BaIn11 (I4_1/amd, No. 141); DFT (r2SCAN); mean Bader effective charge QB of Ba 1.29 e; mean Bader effective charge QB of In -0.12 e